First-principles data

[PBEsol] Mg2ZnO3 (space group #129), (100) surface plane, 9.0 Å film: valence band maximum below the vacuum level = 4.55 eV
[MS1] Ta6PtSn (space group Pm-3), neutral Pt-on-Sn antisite, 32-atom cell, from the pure elements: energy of formation = -1.98 eV
[PBEsol] Sr8Mg (space group #139): cell volume per atom = 47.7 Å³ per atom
[HSE06] Cd3Se2Te (space group #43), Se-site P (site 2 of 3), 1 in 8: calculated largest Eg near the Fermi energy = 1.245 eV, calculated E_gap (HOMO-LUMO) = 0.000 eV
[evGW@r2SCAN] K2Na2PdPtAs4 (space group #12): calculated Eg = 0.65 eV
[LDA] Zr6C5 (space group C2/m), B substituting for C (site 1 of 3), 1 in 15 (remark: doubtful: it includes the strain energy of another functional's geometry): substitution energy = 1.21 eV
[r2SCAN] PtPd3Bi8 (space group #148), Bi-site Ge (next to 1 Bi and 3 Pd), 1 in 16: lattice parameter a = 9.432 angstrom, cell length c = 11.88 angstrom, ⟨dNN⟩ (dopant site, 4-fold coordination) = 2.665 angstrom, volumetric strain based on volume per atom = -1.799 %
[HISS] Sr2SbBr, thin (001)-oriented layer, about 10 Å thick ({100} on the underlying cubic axes): calculated direct gap Eg,dir = 1.828 eV
[HISS] Mo3Cr (space group #123), (110) surface plane, 6.5 Å film: work function Φ = 4.76 eV
[r2SCAN] Ag9In2Ga (space group #123), neutral In self-interstitial, 24-atom cell, from the pure elements (remark: doubtful): energy of formation = 3.22 eV
[PET-MAD-S 1.6 (machine-learned potential)] AgPd7 (space group #12): cell volume per atom = 15.2 Å³ per atom
[MS-B86bl] Sr2In4O7N (space group #1), close pair: total spin moment per cell = 2 μ_B, largest single-site spin moment (m_max) = 0.586 μ_B
[LDA] Zr6IrBiSb (space group #174) (remark: doubtful: it includes the strain energy of another functional's geometry): formation energy = -0.63 eV per atom
[rev-vdW-DF2] zircon-type lutetium vanadate, Lu-site Cd, 1 in 8 (remark: doubtful: it includes the strain energy of another functional's geometry): substitution energy = 9.00 eV
[r2SCAN] Mg2LaAg (space group F-43m), Sr substituting for La, 1 in 8: substitution energy = 0.78 eV
[vdW-DF] Ga2AlNAs2 (space group #8), (010) surface plane, 7.5 Å film (remark: doubtful: it includes the strain energy of another functional's geometry): E_surf = 0.57 J m-2
[PBEsol] HfNiSi2 (space group #129), Ni-site Ag, 1 in 8: substitution energy = 2.03 eV
[MACE-MPA-0 (machine-learned potential)] RuCo4Ni2 (space group I4mm), neutral Co vacancy (next to 4 Co, 4 Ni and 4 Ru), 35-atom cell, from the pure elements: energy of formation = 1.64 eV
[r2SCAN+rVV10] Mg2In4Ga (space group #1), In-site Zn (site 8 of 8), 1 in 16: density of states N(E) averaged over approximately EF ± 0.4 eV = 0.384 states/eV per atom
[HSE06] Cd3Zn2S2Se3 (space group #160): cell volume per atom = 25.2 Å³ per atom
[r2SCAN] YZr5Zn6 (space group #71), (001) surface plane, 7.1 Å film: density of states N(E) averaged over approximately EF ± 0.2 eV = 1.094 states/eV per atom
[r2SCAN+SOC] Hf3TiBi4 (space group Pmmn) (remark: doubtful: it includes the strain energy of another functional's geometry): formation energy = -0.21 eV per atom
[PBEsol+DMFT] VCoAs (space group #62), vanadium-site Hf, 1 in 8: largest screened d-shell local moment in the paramagnetic phase = 0.844 μ_B, largest instantaneous d-electron local moment = 2.058 μ_B
[vdW-DF3-opt1] V2WGe6 (space group C222) (remark: doubtful: it includes the strain energy of another functional's geometry): formation energy = -0.11 eV per atom